formula	space group	theory	formation energy [eV/atom]
CdVO3	P21/c	r2SCAN+U	-2.01